tetragonal ZnNi4La2Ge3 (P-4m2, #115) | r²SCAN+rVV10 | work of adhesion to Cu(111) (r2SCAN+rVV10) 2.86 J m-2
Hf2Ti2N3 (C2/m) | r²SCAN+rVV10 | work of adhesion to Cu(111) (r2SCAN+rVV10) 2.46 J m-2 | interface energy with Cu(111) (r2SCAN+rVV10) 1.38 J m-2 | wetting ratio W_ad/2γ with Cu(111) (r²SCAN+rVV10) 0.66
InTi3N2 (P63/mmc), partner: Cu(111) | r²SCAN+rVV10 | work of adhesion to Cu(111) (r2SCAN+rVV10) 4.27 J m-2
orthorhombic Ga4Sc3 (Immm, #71), partner: Cu(111), face: (1 0 0) | r²SCAN+rVV10 | work of adhesion to Cu(111) (r2SCAN+rVV10) 2.68 J m-2 | wetting ratio W_ad/2γ with Cu(111) (r²SCAN+rVV10) 0.72 | interface energy with Cu(111) (r2SCAN+rVV10) 0.73 J m-2